Computed values

transition-state theory with Eckart tunneling on ωB97M-V//ωB97X-D3(BJ) run on ligand-exchange pathway from MoOCl4 + GeH4 to MoH(O)Cl3 + GeH3Cl in the gas phase (remark: not checked against measurements) finished: log₁₀ of the rate coefficient in cm³ molecule⁻¹ s⁻¹ at 100 °C in the high-pressure limit = -25.7, log₁₀ of the rate coefficient in cm³ molecule⁻¹ s⁻¹ at 200 °C in the high-pressure limit = -23.0, log₁₀ of the rate coefficient in cm³ molecule⁻¹ s⁻¹ at 300 °C in the high-pressure limit = -21.2, log₁₀ of the rate coefficient in cm³ molecule⁻¹ s⁻¹ at 400 °C in the high-pressure limit = -20.0
transition-state theory with Eckart tunneling on r2SCAN-D4//ωB97X-D3(BJ) run on formation of Ga(CH3CH)(C2H5)2 and CHF3 from Ga(C2H5)3 and CF3 via gas-phase abstraction finished: log₁₀ of the rate coefficient in cm³ molecule⁻¹ s⁻¹ at 100 °C in the high-pressure limit = -14.6, log₁₀ of the rate coefficient in cm³ molecule⁻¹ s⁻¹ at 200 °C in the high-pressure limit = -14.5, log₁₀ of the rate coefficient in cm³ molecule⁻¹ s⁻¹ at 300 °C in the high-pressure limit = -14.4, log₁₀ of the rate coefficient in cm³ molecule⁻¹ s⁻¹ at 400 °C in the high-pressure limit = -14.2
transition-state theory with Eckart tunneling on CCSD(T)//ωB97X-D3(BJ) run on ligand-exchange pathway from AlH(CH3)2 + SiF4 to AlH(CH3)F + SiF3CH3 in the gas phase (remark: not checked against measurements) finished: log₁₀ of the rate coefficient in cm³ molecule⁻¹ s⁻¹ at 100 °C in the high-pressure limit = -21.0, log₁₀ of the rate coefficient in cm³ molecule⁻¹ s⁻¹ at 200 °C in the high-pressure limit = -19.7, log₁₀ of the rate coefficient in cm³ molecule⁻¹ s⁻¹ at 300 °C in the high-pressure limit = -18.7, log₁₀ of the rate coefficient in cm³ molecule⁻¹ s⁻¹ at 400 °C in the high-pressure limit = -18.1
transition-state theory with Eckart tunneling on ωB97M-V//ωB97X-D3(BJ) run on gas-phase addition pathway from Ta((CH3)3CN)(N(CH3)2)3 + Si2H6 to Ta(SiH3NC(CH3)3)(N(CH3)2)3(SiH3) (remark: not checked against measurements; a lower saddle may exist; may be far slower at low pressure) finished: log₁₀ of the rate coefficient in cm³ molecule⁻¹ s⁻¹ at 100 °C in the high-pressure limit = -33.6, log₁₀ of the rate coefficient in cm³ molecule⁻¹ s⁻¹ at 200 °C in the high-pressure limit = -29.8, log₁₀ of the rate coefficient in cm³ molecule⁻¹ s⁻¹ at 300 °C in the high-pressure limit = -27.4, log₁₀ of the rate coefficient in cm³ molecule⁻¹ s⁻¹ at 400 °C in the high-pressure limit = -25.6